S phase (MgCuAl2) was studied in r2SCAN, where its calculated electronic band gap equals 0.00 eV.